DFT results

Compound & Space group & Theory & Electron density of states mass [m_e] & Effective density of conduction states at 300 K [per cm³] & Distance to the next conduction band [eV] & Hole mass [m_e] & Hole density of states mass [m_e] & Effective density of valence states at 300 K [per cm³] \\
\hline
orthorhombic ZnTeO$_{3}$ & Pbca, no. 61 & r2SCAN meta-GGA & 4.3 & 2.2e+20 & 0.00 & 3.0 & 6.6 & 4.3e+20 \\